| Formula | Space group | System | Functional | Result |
|---|---|---|---|---|
| TiTaO$_4$ (100) | #109 | outermost layer O, subsurface TiTaO$_2$ | r2SCAN+U | change in distance of the outermost O atoms from the slab midplane on relaxation -0.03 Å |
| Ba2MnSi2O7 | C2/c | (110) surface, ending in O over O and BaSi | r2SCAN+U | change in distance of the outermost O atoms from the slab midplane on relaxation -0.37 Å |
| Li$_2$MgBr$_4$ (201) | #65 | outermost layer Li$_2$MgBr$_4$, subsurface Li$_2$MgBr$_4$ | r²SCAN | change in distance of the outermost Mg atoms from the slab midplane on relaxation -0.24 Å; change in distance of the outermost Li atoms from the slab midplane on relaxation -0.16 Å |
| Ca$_2$NiSn$_2$ (001) | #12 | outermost layer Ca, subsurface Sn | r²SCAN | change in distance of the outermost Ca atoms from the slab midplane on relaxation 0.05 Å |
| InAlCl4 | Pnma | (001) surface, ending in Cl over Cl and 2 Cl | r2SCAN+rVV10 | change in distance of the outermost Cl atoms from the slab midplane on relaxation -0.08 Å |
| Hf6CN2 | P-31m | (0001) surface, ending in 3 Hf over CN2 | r²SCAN | change in distance of the outermost Hf atoms from the slab midplane on relaxation -0.04 Å |
| SrAg2Ge2 | I4/mmm | (112) surface, ending in Ge over SrAg2 | r²SCAN | change in distance of the outermost Ge atoms from the slab midplane on relaxation 0.16 Å |
| TiGeSb (100) | #129 | outermost layer TiGeSb, subsurface TiGeSb | r²SCAN | change in distance of the outermost Ti atoms from the slab midplane on relaxation -0.16 Å; change in distance of the outermost Ge atoms from the slab midplane on relaxation 0.02 Å; change in distance of the outermost Sb atoms from the slab midplane on relaxation 0.06 Å |